First-principles data

crystal; symmetry; case; theory; remark; result
tetragonal W2RuB2; P4/mbm, #127; Ru_W⁰, calculated in a cell of 30 atoms; r²SCAN; -; "average outward relaxation of the first-neighbor shell around the defect -0.011 angstrom; largest displacement of a host atom 0.108 angstrom"
L12 Mn3Sb(111) slab; Pm-3m, #221; 4.3 Å thin film; HSE; doubtful: it includes the strain energy of another functional's geometry; surface formation energy 1.0 J/m²
Ba2CaCu2ZnO6; P4/mmm; -; HSE; -; computed electronic band gap 0.0 eV
tetragonal W3B2; P4/mbm, #127; -; MS0; -; DOS near EF (about ±0.4 eV) 0.426 states/eV per atom
tetragonal Ru2ZnAl3; P4/mmm, #123; Ag_Zn, 1 of 4 replaced; GGA-PBEsol; -; energy of substitution 0.2 eV
hexagonal Ti5Si3; -; Rh_Ti (8-fold site), 1 of 20 replaced; HSE; -; DOS near EF (about ±0.4 eV) 0.437 states/eV per atom
orthorhombic In2Ga2AsSb3; Amm2, #38; In_As⁰, 32-atom cell, chemical potentials of the pure elements; SevenNet-l3i5 (machine-learned potential); -; E_f 1.0 eV
CaCu5-type SrPt5; -; -; HSE; -; DOS near EF (about ±0.4 eV) 0.515 states/eV per atom